PET-OMat-S (machine-learned potential) predicts that In<sub>3</sub>CrNi<sub>2</sub>O<sub>6</sub> (#12) has a bulk modulus of 115 GPa.
HSE predicts that ZrNbC<sub>2</sub> (#160) has a bulk modulus of 262 GPa.